Simulation summary

CsNaMg₂Sb₂ [No. 164], on the lattice of CsNaCd2Sb2
functional: SevenNet-l3i5 (machine-learned potential)
lowest optical phonon at the zone centre (negative if imaginary): 31.82 cm⁻¹

Ba₂La₂AgAuSe₂Te₄ [No. 38]
functional: PET-OMAD-S (machine-learned potential)
lowest optical phonon at the zone centre (negative if imaginary): 28.71 cm⁻¹

AlB2-type MgB2 [P6/mmm], +1.5% uniaxial strain along [11-20]
functional: PET-OMAD-S (machine-learned potential)
lowest optical phonon at the zone centre (negative if imaginary): 326.6 cm⁻¹

Cs2KOBr [P4/mmm]
functional: SevenNet-l3i5 (machine-learned potential)
lowest optical phonon at the zone centre (negative if imaginary): -31.32 cm⁻¹

WCu2Al [P4/mmm]
functional: PET-OMAD-S (machine-learned potential)
remark: doubtful: it relaxed to a cell whose proportions differ from the given one's by over 8%
lowest optical phonon at the zone centre (negative if imaginary): 120.0 cm⁻¹

B₂PAs [No. 26]
functional: HSE06
lowest optical phonon at the zone centre (negative if imaginary): 146.4 cm⁻¹

CaInSeS [No. 160]
functional: HSE12s
lowest optical phonon at the zone centre (negative if imaginary): 69.81 cm⁻¹

Be₃Zn₃S₅Se [No. 156], +2% biaxial strain in the (0001) plane, other dimensions held
functional: r2SCAN
lowest optical phonon at the zone centre (negative if imaginary): 47.82 cm⁻¹
mean electronic relative permittivity: 5.274
long-wavelength refractive index (mean over directions): 2.296
birefringence (extraordinary less ordinary index): 0.010

VFe3 [Pm-3m], +1% uniaxial strain along [111]
functional: r2SCAN
remark: doubtful
lowest optical phonon at the zone centre (negative if imaginary): 173.9 cm⁻¹

PbCd₂ZnSe₄ [No. 6], +2.4% biaxial strain in the (001) plane
functional: HSE06
lowest optical phonon at the zone centre (negative if imaginary): 23.41 cm⁻¹

La₂NiZn [No. 160]
functional: PBEsol
lowest optical phonon at the zone centre (negative if imaginary): 95.06 cm⁻¹

AgAl4 [I4/mmm]
functional: PBEsol
lowest optical phonon at the zone centre (negative if imaginary): 67.12 cm⁻¹